Simulation summary

Q: What does MACE-MPA-0 (machine-learned potential) give for As4 Ga1 In4 P1 in Imm2?
A: The longitudinal speed of sound in a polycrystal is 4.134 km/s, the transverse speed of sound in a polycrystal is 2.157 km/s and the elastic Debye temperature is 237.1 K.